First-principles data

Ba2MgPd4In3 in C222, La substituting for Ba, 1 in 6 by r²SCAN → substitutional energy -0.26 eV
scandium zirconium nitride ScZrN2 in P4/mmm, #123, substitutional molybdenum on the scandium site, 1 in 8 by r²SCAN → density of states N(E) averaged over approximately E_F ± 0.4 eV 0.261 states/eV per atom